{"compound": "hcp Ca", "space_group": "P63/mmc, #194", "method": "DFT (PBEsol)", "electronic DOS in a window of about ±0.2 eV centered on the Fermi energy [states/eV per atom]": 1.331, "mean carrier speed at the Fermi energy [10⁵ m/s]": 3.117}
{"compound": "CoPS", "space_group": "P21/c, #14", "system": "(010) face, 13.4-Å-thick slab", "method": "vdW-DF3-opt1", "E_vac − E_CBM [eV]": 5.10}
{"compound": "Ru3CoNiAl5", "space_group": "P4mm, #99", "system": "(110) face, 8.3-Å-thick slab", "method": "DFT-LDA", "electronic DOS in a window of about ±0.2 eV centered on the Fermi energy [states/eV per atom]": 0.825}
{"compound": "Sc6In2O", "space_group": "Fm-3m, #225", "method": "SevenNet-l3i5 (machine-learned potential)", "enthalpy of formation [eV/atom]": -1.00}
{"compound": "Ti3GaAl2", "system": "(100) thin film, ~8 Å slab cut parallel to {112} of the tetragonal parent structure, with Ge occupying the outermost Al sites", "method": "WC+SOC", "electron work function [eV]": 3.94}
{"compound": "MoSTe", "space_group": "P-6m2, #187", "system": "neutral point defect V_S, vs. pure elements, 54 atoms/cell", "method": "r²SCAN+rVV10", "formation energy E_f [eV]": 3.63}
{"compound": "LaYPd4Al2", "space_group": "P-6m2, #187", "system": "point defect Cd_Al, 1-in-8 replacement", "method": "SCAN", "electronic DOS in a window of about ±0.4 eV centered on the Fermi energy [states/eV per atom]": 0.511}
{"compound": "Cu3Al", "space_group": "Pm-3n", "system": "Cd substituting for Al, 1 in 8", "method": "MACE-MPA-0 (machine-learned potential)", "ΔE_sub [eV]": 0.98}
{"compound": "Ca2Cu3ZnGe4", "space_group": "P-4m2, #115", "system": "neutral point defect B_i, cell size N_atoms = 30", "method": "r2SCAN meta-GGA", "displacement d_max of the most displaced host atom [Å]": 0.584}
{"compound": "HfGeO4", "space_group": "P4/nbm, #125", "system": "point defect Ti_Hf, 1-in-8 replacement", "method": "PET-OMat-S (machine-learned potential)", "ΔE_sub [eV]": 2.60}
{"compound": "L12 Pt3In", "space_group": "Pm-3m, #221", "system": "point defect Au_In, 1-in-8 replacement", "method": "r2SCAN meta-GGA", "ΔE_sub [eV]": 2.25}
{"compound": "FeCo3Ni3", "space_group": "P63/m", "method": "DFT (PBEsol)", "minimum optical phonon frequency ω_min at the Γ point (imaginary modes negative) [cm^-1]": 169.6}